formula; symmetry; theory; maximum local moment m_max [μ_B]; saturation magnetization [T]; lowest energy among non-FM spin configurations, referenced to FM [meV per magnetic atom]
Li7Nb2O8; P-1; DFT-r2SCAN; 0.17; 0.00; -7.2
LiO3; Cmcm; r²SCAN+rVV10; 0.29; 0.00; -21